crystal & case & functional & remark & result \\
\hline
amorphous indium gallium zinc oxide with an atomic ratio of In:Ga:Zn = 1:2:1 & O atom (bonded to 2 In, 1 Ga and 1 Zn; 3.93 Å from the defect) at interstitial H (charge -1; as a hydroxyl; nearest metals Ga at 2.4 Å, In at 2.5 Å, Ga at 2.8 Å, Ga at 2.9 Å and In at 3.0 Å) & HSE06 on r²SCAN geometries & such values missed their lab check; a learned potential made the glass; it may ionize in a larger cell; metals trap two of the electrons, and in HSE06 such forms are almost never as stable as charge +1; includes a lasting rearrangement of the glass & ¹⁷O NMR quadrupolar coupling parameter C_Q 3.72 MHz \\
SiO2 on Si3N4 & O vacancy (charge 0; 2.7 Å into the amorphous SiO2 from the interface; nearest its centre are Si at 1.4 Å, Si at 1.5 Å and O at 2.4 Å) in a stack & PBEsol on HSE06 geometries & atoms' shifts narrowly missed their lab check; one small model of the interface & defect-induced initial-state O 1s binding-energy shift for one atom 2.7 Å from the defect center (lower-valued of 2 site types at that distance) -0.05 eV; initial-state ΔBE(O 1s) due to the defect (single atom, higher ΔBE of 2 site types 2.7 Å from defect center) 0.03 eV; initial-state shift in the 1s binding energy of one oxygen atom caused by the defect centered 3.3 Å away 0.09 eV; defect-induced initial-state Si 2p binding-energy shift averaged over 2 atoms 3.6 Å from the defect center -0.04 eV; initial-state shift in the 2p binding energy of one silicon atom caused by the defect centered 3.7 Å away 0.00 eV; initial-state shift in the 1s binding energy of one oxygen atom caused by the defect centered 3.7 Å away 0.08 eV \\
β-Si$_{3}$N$_{4}$(0001) with mixed OH/NH termination (6.0 and 6.0 groups per nm², respectively) & reaction O-H* + HfCp(OMe)3 → O-Hf(C5H5)(OMe)2* + MeOH (HfCp(OMe)3 = (cyclopentadienyl)trimethoxohafnium), 1.50 nm² cell & r²SCAN+rVV10 & the slab has a lower form & d_Hf-O (new bond, product state) 1.96 Å \\
amorphous In-Ga-Zn oxide (In:Ga:Zn = 1:1:2) & H atom (neighbours In at 2.19 Å (which has 5 O); nearest O at 2.55 and 2.68 Å; H at 0.787 Å) at an O vacancy holding two H (charge +1; as H2; the missing O was bonded to 2 In and 2 Zn; nearest metals In at 2.1 Å, Zn at 2.3 Å, In at 2.6 Å, Zn at 3.0 Å and Ga at 3.4 Å) & r2SCAN & not checked against measurements; a learned potential made the glass; it may ionize in a larger cell; this form is never the stable one in HSE06 & ¹H isotropic hyperfine coupling constant -19.5 MHz; smallest-magnitude principal value of the ¹H hyperfine tensor 5.6 MHz; intermediate-magnitude principal value of the ¹H hyperfine tensor -31.4 MHz; principal value of A(¹H) with the largest magnitude -32.8 MHz \\